First-principles data

With HISS, we obtain for the (001) surface of HgP2 (P43212) (4.9 Å film) an E_vac − E_CBM of 3.21 eV.
Calculations on a slab model of the (010) surface of LiFePb2O6 (≈8-Å-thick layer with the outermost Pb substituted by Zr, indices in the ordered crystal's lattice basis) with BEEF-vdW yield a work function Φ of 5.35 eV.
Calculations on the (110) face of Sc2TiAs3 (No. 139) (thickness t = 10.6 Å) with GGA-PBEsol yield an electronic density of states near the Fermi level (within about 0.2 eV) of 0.380 states/eV per atom.
Calculations on the (001) face of ZrGa2Al3 (No. 15) (thickness t = 11.7 Å) with GGA-PBEsol yield a surface formation energy of 0.96 J/m^2.
Calculations on boron replacing carbon (site 1 of 2) in Hf4C3O (No. 65) (1 out of 12) with HSE06 yield a substitutional energy of 1.03 eV.
Calculations on the (110) face of PdNi2Zn3 (No. 123) (thickness t = 3.9 Å) with HSE06 yield a calculated band gap of 0.00 eV.
Calculations on a neutral Nb vacancy (site 1 of 2) in TaNb2WP4 (Pmm2) (32-atom cell) with HSE12 (remark: doubtful: the average over energy may be far from the value at the Fermi level itself, and can even change the other way) yield an electronic density of states near the Fermi level (within about 0.4 eV) of 0.226 states/eV per atom.
Calculations on a neutral missing oxygen atom (6-fold site) in BaMgLa2O5 (No. 71) (supercell of 45 atoms) with DD-r²SCANH yield a calculated width of the largest electronic gap close to EF of 3.345 eV, a total magnetic moment per cell of 0.000 Bohr magnetons and a largest atomic spin magnetic moment of 0.000 Bohr magnetons.
With r²SCAN, we obtain for a neutral missing germanium atom (site 7 of 13) in ordered Sn0.1875Ge0.8125 (No. 8) (supercell of 48 atoms) a largest atomic shift in the host crystal of 2.004 Å.
Calculations on the (100) face of Na2BaSiSe4 (No. 121) (thickness t = 3.7 Å) with r²SCAN yield a VBM depth below vacuum of 5.65 eV.
With MACE-MPA-0 (machine-learned potential), we obtain for Ti3Cu4Ge2 (No. 189) (remark: without LO-TO splitting) a maximum zone-center phonon frequency (no LO-TO splitting) of 252 cm⁻¹.
With r²SCAN, we obtain for the (100) face of TiTa2W2Mo4 (No. 12) (thickness t = 12.8 Å) a surface formation energy of 3.31 J/m^2.